Calculated properties

PET-OMat-S (machine-learned potential) predicts that Cd2SeS (P-4m2) has an energy of mixing from CdS and CdSe in the F-43m structure of 5.672 meV/atom.